UPdSb (P63/mmc): theory against experiment

### Band gap
| source | value | notes |
|---|---|---|
| PBEsol+SOC | 0.00 eV | calculated |
| GGA-PBEsol | 0.00 eV | calculated |
| r2SCAN meta-GGA | 0.00 eV | calculated |
| r2SCAN+rVV10 | 0.00 eV | calculated |
| DFT-LDA | 0.00 eV | calculated |
| HSE06 hybrid DFT | 0.00 eV | calculated |
| lab | 0 eV | CaIn2 type, a metal, no gap |